First-principles data

Formula  Space group  Method  Volume-normalized absorption cross section of a small nanosphere in water (400–700 nm) [μm²/μm³]  Volume-normalized absorption cross section of a small nanosphere in water (700–1350 nm) [μm²/μm³]
orthorhombic CuPtSc  #63  r2SCAN  14  6.9
orthorhombic NiY2B10  #55  r2SCAN  16  8.9
tetragonal GaNi5Mg2B2  #127  r2SCAN  22  5.7
eta-carbide-type Cu2Ti4O  -  r2SCAN  13  4.6
monoclinic Sc3Y2S7  #12  r2SCAN  1.6  8.6
tetragonal Sn2SbTe  #141  r2SCAN+rVV10  7.7  2.6
monoclinic Zn2Ca3Si4  #12  r2SCAN  12  7.1
tetragonal Pd2MgY  #123  r2SCAN  29  5.7
monoclinic IrScY  #12  r2SCAN  17  5.5
MnB  Cmcm  r2SCAN  13  5.2
tetragonal MoNb4Ti4  #139  r2SCAN  14  3.7
hexagonal Sn3Zr5O  #193  r2SCAN  13  5.7
LaMgCu4  F-43m  r2SCAN  19  4.4
orthorhombic Ca2Si3  #63  r2SCAN  16  11
cubic Ir4Cu3CaO12  #204  r2SCAN  12  13
tetragonal Al3Co4Ta  #139  r2SCAN  10  5.4